We ran r2SCAN+rVV10 on the band of the C-O stretch of CO bonded to Ru (the lower in wavenumber of 2 such; one mode per cell) at the reacting site after the step Ru(dmbd)(CO)3 → Ru(dmbd)(CO)2* + CO (dmbd = 2,3-dimethylbutadiene) on β-Si3N4(0001) with 6.0 NH2 and 6.0 NH per nm² (1.5 nm² cell) (remark: such values missed their lab check in r2SCAN+rVV10; the product may have lower forms) and found that its harmonic wavenumber is 1947 cm-1 and its harmonic wavenumber with D in place of H is 1946 cm-1.